{"formula": "Cu_Ga near the a-Al2O3/a-InGa3Zn2O8 interface", "case": "0.4 Å deep in the a-InGa3Zn2O8 layer measured from interface 1, bonded to 4 O", "xc": "DFT-HSE06", "remark": "one site in one model; a metastable level; the glass itself may hold the carrier; includes a wider rearrangement of the stack; involves a charge at which the stack's own anions bond to each other; not converged with the cell's size; an unsure charge correction; a broken-symmetry spin state; its depth differs with its charge; includes rebonding", "ε_vert(+4→+3) − E_VBM(a-InGa3Zn2O8) [eV]": 2.24, "ΔQ between the relaxed geometries of charge states +4 and +3 [amu^½ Å]": 16.2}